We ran r2SCAN+rVV10 on a freestanding Hf0.5Zr0.5O2 membrane with (-101) faces and 4 cation layers, derived from the monoclinic P21/c polymorph (Hf planes alternating with Zr planes, no capping or adsorbates) (remark: not checked against measurements; the film left that phase as it relaxed, and what it became depends on the search) and found that its average bond length d_avg of surface O coordinated to 2 metal atoms is 2.00 angstrom, its average net atomic charge (Bader) of surface oxygen with 2 cation neighbors is -1.29 e, its average bond length d_avg of surface O coordinated to 3 metal atoms is 2.11 angstrom and its average net atomic charge (Bader) of surface oxygen with 3 cation neighbors is -1.29 e.
When a free-standing (111) film of 5 cation layers cut from polar orthorhombic (Pca21) HfO2 (polar axis c, 1×2 cell, with 1 × (O²⁻ added on the positive face and O²⁻ taken off on the negative face) per 90 Å² cell) is calculated with r2SCAN+rVV10 (remark: not checked against measurements), the ⟨M–O⟩ bond length of 2-coordinated O at the positive polar (P⁺) termination is 2.04 angstrom, the average net atomic charge (Bader) of oxygen with 2 cation neighbors at the polarization's positive face is -1.29 e, the ⟨M–O⟩ bond length of 3-coordinated O at the positive polar (P⁺) termination is 2.15 angstrom, the average net atomic charge (Bader) of oxygen with 3 cation neighbors at the polarization's positive face is -1.33 e, the ⟨M–O⟩ bond length of 4-coordinated O at the positive polar (P⁺) termination is 2.19 angstrom and the average net atomic charge (Bader) of oxygen with 4 cation neighbors at the polarization's positive face is -1.34 e.
When a free-standing (001) film of 6 cation layers cut from polar orthorhombic (Pca21) ZrO2 (polar axis c, 1×2 cell, with 1 × (O²⁻ added on the positive face and O²⁻ taken off on the negative face) per 53 Å² cell) is calculated with r2SCAN+rVV10 (remark: not checked against measurements), the mean bond distance from O to its 2 nearest-neighbor cations at the surface the polarization points away from is 2.01 angstrom, the mean Bader charge qB of oxygen with 2 cation neighbours at the negatively polarised face is -1.25 e, the mean bond distance from O to its 3 nearest-neighbor cations at the surface the polarization points away from is 2.17 angstrom, the mean Bader charge qB of oxygen with 3 cation neighbours at the negatively polarised face is -1.34 e, the mean bond distance from O to its 4 nearest-neighbor cations at the surface the polarization points away from is 2.23 angstrom and the mean Bader charge qB of oxygen with 4 cation neighbours at the negatively polarised face is -1.39 e.